First-principles data

Calculations on the gas-phase reaction ZrCp2Me2 + NH3 → ZrCp2Me(NH2) + CH4 with ωB97M(2)//PBE0-D3(BJ) (remark: not checked against measurements) yield a reaction enthalpy at 298 K of -109.5 kJ/mol.
With PBEsol + Boltzmann transport with a constant mean free path, we obtain for MgNi6Ge6 (P6/mmm) (r2SCAN-relaxed structure) (remark: the same calculation in r2SCAN missed its lab check; so anisotropic that a polycrystal's value can lie far from the mean) an ordinary weak-field Hall coefficient at 295 K (negative if electron-like) (field along a) of -1.88 ×10⁻¹⁰ m³/C, an ordinary weak-field Hall coefficient at 295 K (negative if electron-like) (field along c) of -4.82 ×10⁻¹⁰ m³/C and an ordinary weak-field Hall coefficient at 295 K (negative if electron-like) (averaged over directions) of -2.86 ×10⁻¹⁰ m³/C.
Calculations on the splitting of the germanium–hydrogen bond of GeH2(SiH3)–H (a cluster mimicking SiGe) by the OH⁻ anion in water (adduct-free direct pathway, 1 M etchant, 3 added explicit waters) with ωB97M-V/SMD//B3LYP-D4 (remark: this method missed its lab check) yield a Gibbs energy of the reactant complex relative to the separated reactants (25 °C) of 29.2 kJ/mol, a Gibbs energy of the intermediate relative to the separated reactants (with the bond broken and a new group on the center, 25 °C) of 115.3 kJ/mol, a Gibbs energy of the second transition state relative to the separated reactants (H transfer, 25 °C) of 120.5 kJ/mol and a Gibbs energy of the product complex relative to the separated reactants (25 °C) of 22.6 kJ/mol.
Calculations on the band of the rock of SiH3 bonded to Si (2 modes per cell) at the reacting site after the step Si2H6(g) → SiH3* + SiH3* (at the two atoms of one dimer (bare Si and bare Ge)) on Si (001) (2×1 phase, H-capped elsewhere) (2.4 nm² supercell) with DFT-PBEsol (remark: the product may have lower forms) yield a harmonic wavenumber (intensity-weighted mean) of 489 cm-1.
With PW6B95-D3(BJ)//ωB97X-D3(BJ), we obtain for the gas-phase formation of SiHCl3 and SiH3SiH2Cl from SiCl4 and Si2H6 via ligand exchange (remark: not checked against measurements) a reaction enthalpy at 298 K of 1.1 kJ/mol.
Calculations on the reaction EtSH → SEt* + H* (by S-H scission; EtSH = ethanethiol) on clean Mo(110) (1.12 nm² surface unit cell) with r2SCAN+rVV10 (remark: not checked against measurements) yield a reaction energy (from the separated reactants to the adsorbed products) of -3.62 eV.
Calculations on rutile TiO2 with 1 Be for Ti and 2 Ta for Ti in 8 formula units (lowest arrangement found, stress-free, space group Cm) with HSE06 on r2SCAN+rVV10 geometries (remark: not checked against measurements; the rutile cell is partly reconstructed) yield a calculated band gap of 4.01 eV.
With r2SCAN+rVV10, we obtain for a free-standing (001) slab of tetragonal (P42/nmc) HfO2 with 4 cation layers (Miller indices referred to a 3.6 × 3.6 × 5.2 Å cell, 2 H2O adsorbed per 25 Å² surface cell on each side) (remark: this method missed its lab check; the film left that phase as it relaxed, and what it became depends on the search) an energy change from the bare film (per H2O taken up, negative if favorable) of -1.594 eV.
With ωB97M-V without VV10//ωB97X-D3(BJ), we obtain for gaseous C2H3Cl (name: chloroethylene) a dipole moment of 1.43 D and a mean static electronic polarizability of 6.16 Å³.
Calculations on pseudomorphic Al/ML-WSe2, where ML denotes a single layer of WSe2 (2 ML thick) with r2SCAN+rVV10 yield a work function of 4.12 eV, a shortest distance from the first layer to substrate Se of 2.64 Å, a Bader charge per atom of the first layer of 0.17 e and a magnitude of the top layer's Hirshfeld spin moment per atom of 0.00 μB.
With r2SCAN+rVV10, we obtain for the reaction Si-C + HBr → Si-Br + H-C of one molecule with one Si-C bond in hydrogenated amorphous silicon carbon nitride (SiCN:H) with 39 at.% H (model composition Si36N22C28H54) (at one 1.89 Å bond picked for a low transition state, with the attacked Si bonded to 1 H, 2 N and 1 C, and the leaving C to 1 H and 3 Si at angles of 99°, 112° and 124° to the bond, at the transition state) (remark: the glass is a bond-switching model; the highest of 2 saddles) a Bader charge of the attacked Si of 2.86 e, a Bader charge of the leaving C of -1.93 e, a Bader charge of the molecule's Br of -0.50 e and a Bader charge of the transferred H of 0.29 e.
With r2SCAN on HSE06 geometries, we obtain for a hafnium vacancy defect complexed with an oxygen vacancy defect in zircon-type hafnium silicate (charge -3, spin 1/2, about Cs symmetry, nucleus: Hf with 7 O at 1.97 to 2.28 Å, 3.11 Å from the atom with the most spin) a net spin on the atom (in its Voronoi cell) of 0.042 electrons.
Calculations on molybdenum-site iron in molybdenite (molybdenum disulfide) (P63/mmc) with r2SCAN+rVV10 with HSE06 band edges (remark: less sure for a partly filled d or f shell; this method missed its lab check) yield a transition level above valence band (+1/0) of 0.21 eV, a transition level below conduction band (+1/0) of 1.27 eV, a transition level above valence band (0/-1) of 0.73 eV and a transition level below conduction band (0/-1) of 0.75 eV.
With harmonic transition-state theory on optB88-vdW//rev-vdW-DF2, we obtain for the reaction Rh(cod)(Cp)* + O* → Rh(Cp)* + cyclo[CH(O)CH2CH2CHCHCH2CH2CH]* on Rh(111) (cod: 1,5-cyclooctadiene) (remark: the same calculation in rev-vdW-DF2 missed its lab check on barriers; the path may rise further; only an estimate, as no saddle converged) a log10 of the forward rate constant in s⁻¹ (200 °C, per site at unit coverages) of 1.3, a log10 of the forward rate constant in s⁻¹ (300 °C, per site at unit coverages) of 3.2, a log10 of the forward rate constant in s⁻¹ (400 °C, per site at unit coverages) of 4.5 and a log10 of the backward rate constant in s⁻¹ (300 °C, per site at unit coverages) of -2.6.
With CCSD(T)//ωB97X-D3(BJ), we obtain for the gas-phase dissociative electron attachment e⁻ + SnH2(NHMe2) → SnH(NHMe2)⁻ (as loosely held pieces) + H (remark: not checked against measurements) a thermochemical threshold energy at 0 K of 2.19 eV.
With r2SCAN on HSE06 geometries, we obtain for a fluorine interstitial in IGZO (P2/m) (Ga and Zn ordered in rows, charge +2, spin 3/2, about Cs symmetry, nucleus: O with 1 Ga at 1.90 Å and 2 Zn at 1.98 to 2.02 Å, 6.61 Å from the atom with the most spin, mean of 2 alike) a quadrupole coupling eQVzz/h of ¹⁷O of -4.45 MHz and a net spin on the atom (in its Voronoi cell) of 0.314 electrons.
Calculations on a surface O atom (bonded to Si, and to Hf of the adsorbate; 0.3 Å below the adsorbate-free surface's top heavy atom) beside the adsorbed product of the step O-H* + HfCl4 → O-HfCl3* + HCl on α-quartz SiO2(0001) with 9.7 geminal silanols per nm² (coverage 0.70 per nm²) with PBEsol ΔSCF on r2SCAN+rVV10 geometries (remark: its lab check passed, but had no case like this; the product may have lower forms) yield a core-level O 1s binding energy (from the vacuum level of the adsorbate-free surface, calibrated to one measured line) of 537.22 eV and a core-level O 1s binding-energy shift (relative to the substrate's own line) of -0.76 eV.
Calculations on F adatom on a freestanding InSe monolayer with dielectric-dependent range-separated hybrid r2SCAN yield a highest stable charge of 1 e and a lowest stable charge of -1 e.
With dielectric-dependent range-separated hybrid r2SCAN, we obtain for an adatom of S on free-standing monolayer 1T-PtS2 (remark: a charge is only barely stable) a most stable charge with Fermi level in mid gap of 0.00 e, a highest stable charge of 1 e and a lowest stable charge of -1 e.
Calculations on the gas-phase ion-pair formation e⁻ + LaCl2(OMe) → LaCl(OMe)⁺ + Cl⁻ + e⁻ with B2GP-PLYP-D3(BJ)//ωB97X-D3(BJ) (remark: not checked against measurements) yield a thermochemical threshold energy at 0 K of 7.08 eV.
Calculations on IrAl (Pm-3m) with DFT-r2SCAN yield a mean Bader charge of Ir of -2.25 e and a mean Bader charge of Al of 2.25 e.
With HSE06 ΔSCF on r2SCAN geometries, we obtain for oxygen-site nitrogen complexed with indium-site zirconium in bixbyite indium oxide (Ia-3) (charge 0, on the In site with 6 O at 2.13 to 2.23 Å, atom: In with 1 N at 2.13 Å and 5 O at 2.16 to 2.26 Å, 2.1 Å from the defect) (remark: such values missed their lab check, which had only other elements) a core-level In 3d binding-energy shift (relative to the same site in the perfect crystal) of -0.31 eV and a core-level In 3d binding-energy shift (relative to the mean over In's sites in the perfect crystal) of -0.30 eV.
Calculations on an In atom (with a share of the trapped electrons; neighbours O at 2.05, 2.14, 2.15 and 2.37 Å; nearest metal In at 2.82 Å; 5.1 Å from the defect) at interstitial H (charge -1; as a hydroxyl; nearest metals Zn at 2.3 Å, In at 2.4 Å, In at 2.7 Å, In at 2.8 Å and In at 3.0 Å) in amorphous InGaZnO_x (In/Ga/Zn molar ratio 3/1/2) with HSE06 on r2SCAN geometries (remark: such values missed their lab check, which had only other elements; a learned potential made the glass; metals trap two of the electrons, and in HSE06 such forms are almost never as stable as charge +1; includes a lasting rearrangement of the glass) yield a quadrupole coupling C_Q of ¹¹⁵In of -366 MHz and a field-gradient asymmetry η of 0.22.
With PBEsol + Boltzmann transport with a constant mean free path, we obtain for CoZn13 (C2/m) (r2SCAN-optimized geometry, lattice parameters a > b > c) (remark: not checked against measurements) a transverse orbital magnetoresistance Δρ/ρ (averaged over three axes, with field times mean free path at 100 T nm) of 2.8 %, a transverse orbital magnetoresistance Δρ/ρ (averaged over three axes, with field times mean free path at 1000 T nm) of 54 %, a longitudinal orbital magnetoresistance Δρ/ρ (averaged over three axes, with field times mean free path at 100 T nm) of 1.4 % and a longitudinal orbital magnetoresistance Δρ/ρ (averaged over three axes, with field times mean free path at 1000 T nm) of 24 %.